Computed values

- CdAg3RbC6N6 [#149], V_C^{0} defect, calculated in a cell of 34 atoms: HSE06 theoretical largest energy gap near the Fermi level 2.991 eV, theoretical energy gap between occupied and unoccupied states 2.991 eV, total spin magnetic moment of the cell 2 μB, largest atomic spin magnetic moment 1.251 μB